Computed values

When PtNi2CuRu4 [P4mm, no. 99] is calculated with GGA-PBEsol, the density of states within about 0.2 eV of the Fermi level is 1.244 states/eV per atom, the shear modulus (Hill average) is 123.2 GPa, the Young's modulus (Hill average) is 322.4 GPa, the elastic constant C11 is 427.7 GPa, the elastic constant C12 is 210.0 GPa and the elastic constant C13 is 231.5 GPa.
We ran r²SCAN on In2NiAu3Sn3 [P3m1, no. 156] and found that its density of states within about 0.2 eV of the Fermi level is 0.441 states/eV per atom.
We ran DFT-LDA on MoPtCo [P2_1/m, no. 11] and found that its density of states within about 0.2 eV of the Fermi level is 0.981 states/eV per atom, its spin polarisation near the Fermi level is -12.75 % and its largest spin moment on one atom is 0.352 μB.
We ran GGA-PBEsol on Lu2AsTe [P6_3/mmc, no. 194] and found that its density of states within about 0.2 eV of the Fermi level is 0.413 states/eV per atom, its shear modulus (Hill average) is 51.26 GPa, its Young's modulus (Hill average) is 126.8 GPa, its elastic constant C11 is 131.4 GPa, its elastic constant C12 is 47.12 GPa and its elastic constant C13 is 57.99 GPa.
We ran GGA-PBEsol on ZrCo5 [F-43m, no. 216] and found that its density of states within about 0.2 eV of the Fermi level is 1.302 states/eV per atom, its spin polarisation near the Fermi level is -71.78 %, its shear modulus (Hill average) is 80.51 GPa, its Young's modulus (Hill average) is 213.9 GPa, its elastic constant C11 is 301.2 GPa and its elastic constant C12 is 160.6 GPa.
When Ti2TaAl3 [Cmmm, no. 65] (uniaxial strain ε = -2.4% along [100]) is calculated with AM05, the density of states within about 0.2 eV of the Fermi level is 0.693 states/eV per atom.
When Mn3Fe2Pd [P3m1, no. 156] is calculated with WC (remark: not the ground state), the density of states within about 0.2 eV of the Fermi level is 1.376 states/eV per atom, the spin polarisation near the Fermi level is -21.61 % and the largest spin moment on one atom is 3.362 μB.
We ran GGA-PBEsol on Sn2GeSi [R-3m] (+1.2% biaxial strain in the (11-20) plane) and found that its density of states within about 0.2 eV of the Fermi level is 0.160 states/eV per atom and its mean in-plane stress, positive in tension is 1.254 GPa.